DFT results

* bare W(110), reaction C8H20NSi* → CH2* + C7H18NSi* at a full inhibitor layer of (tert-butyl)(dimethylamino)dimethylsilane (bound by SiMe2(tBu)(NMe2) → SiC8H20N* + ½ H2; 2.0 per nm²), 1.48 nm² cell: rev-vdW-DF2//r2SCAN+rVV10 (remark: r2SCAN+rVV10 missed its lab check on layers' densities and losses; the products may lie far above their lowest places) energy of reaction to the adsorbed products 0.06 eV
* clean Ru(0001), reaction HfCl4 → HfCl3* + Cl* at a full inhibitor layer of CF3C2H4SH (bound by CF3C2H4SH → C3H4SF3* + ½ H2; 5.7 per nm²), less one molecule per cell,, lateral cell area: 1.57 nm²: r2SCAN+rVV10 (remark: not checked against measurements; the inhibitors move aside, over an unknown barrier; the reference layer relaxed to a lower form) energy of the adsorbed products relative to the separated reactants -0.76 eV
* a-HfO2 with an OH site density of 6.7 sites/nm², reaction [CHO2]* + HfCl4 → Cl* + [CHO2]HfCl3* at a full inhibitor layer of HCOOH (bound by HCOOH + OH* → CHO2* + H2O; 6.7 per nm²), lateral cell area: 1.19 nm²: optB88-vdW//r2SCAN+rVV10 (remark: not checked against measurements; in the adsorbed product the ligand only bridges to the surface; one patch of a glass that a learned potential made) energy of the adsorbed products relative to the separated reactants -1.14 eV
* α-cristobalite SiO2(101) slab with 4.9 Si-H terminations per nm² of surface, reaction Ru(PhEt)(Et-chd) → Ru(PhEt)* + Et-chd (with further changes of bonds; Ru(PhEt)(Et-chd) = (1-ethyl-1,4-cyclohexadiene)(ethylbenzene)ruthenium), lateral cell area: 1.63 nm²: ωB97M-V//r2SCAN+rVV10 (remark: not checked against measurements; other bonds change too) energy of the separated products relative to the separated reactants 0.86 eV